Simulation summary

F-covered Si(001)-2×1, reaction H2(g) + F* → H* + HF(g) (exchange with a surface group; the two bonds swap partners) at a surface Si atom, 2.36 nm² surface cell; transition-state theory on ωB97M-V//r2SCAN+rVV10 with a CCSD(T) cluster correction (remark: not checked against measurements); log10 of the reaction rate per free site in s⁻¹ from the gas at 1 Torr and 400 °C: -12.8; log10 of the reaction rate per free site in s⁻¹ from the gas at 1 Torr and 600 °C: -8.9; log10 of the reaction rate per free site in s⁻¹ from the gas at 1 Torr and 800 °C: -6.5; log10 of the reaction rate per free site in s⁻¹ from the gas at 1 Torr and 1000 °C: -4.7